Calculated properties

r²SCAN on r²SCAN+rVV10 geometries run on α-cristobalite SiO2(101) slab with single (Q3) silanols at a coverage of 4.9 nm⁻², N atom (in C8H24N4O3Ta; bonded to 2 C and Ta; accepting an H bond from O; N-C 1.43 to 1.47 Å, N-Ta 2.17 Å; one of 3 alike) of the adsorbed product of the step O-Ta(NMe2)4* + O3 → O-Ta(NMe2)3(NMeCH2-OOOH)* (earlier: Ta(NMe2)5 binds at O-H and loses NMe2 as HNMe2), coverage 0.61 × 10¹⁴ cm⁻² (remark: the product may have lower forms) finished: Bader atomic charge q(N) in the electronic ground state = -1.23 e, final-state partial charge on N from Bader analysis, including the charge of the core hole = -1.18 e, increase in the adsorbate's Bader electron population with the core hole (an overestimate of the charge transfer) = 0.12, CLS_max − CLS_min for N 1s over like atoms (initial state) = 0.22 eV